First-principles data

We ran HSE06 on r2SCAN geometries on a Ga atom (bonded to 4 O at 1.79 to 1.95 Å) in reduced-density amorphous InGaZnO4 (ρ = 4.75 g cm⁻³) (quenched structure 4, no defects) (remark: such values missed their lab check; a learned potential made the glass) and found that its C_Q (e²qQ/h) of ⁷¹Ga is -21.6 MHz.